CdCrF₅ (Immm) by r2SCAN+U → max. atomic moment 2.39 Bohr magnetons, spontaneous magnetization 0.00 T, energy advantage of parallel spin alignment over the best alternative arrangement -17 meV per magnetic atom
CsCrF4 (P-62m) by GGA-PBE → max. atomic moment 2.31 Bohr magnetons, spontaneous magnetization 0.00 T, energy advantage of parallel spin alignment over the best alternative arrangement -29 meV per magnetic atom
Be₂N₂Yb (P3̄m1) by r²SCAN → max. atomic moment 0.11 Bohr magnetons, spontaneous magnetization 0.02 T, magnitude of the spin polarisation P at the Fermi energy 78 %, energy advantage of parallel spin alignment over the best alternative arrangement 2 meV per magnetic atom
chalcopyrite As₂MnSn by r²SCAN → max. atomic moment 4.12 Bohr magnetons, spontaneous magnetization 0.00 T, energy advantage of parallel spin alignment over the best alternative arrangement -96 meV per magnetic atom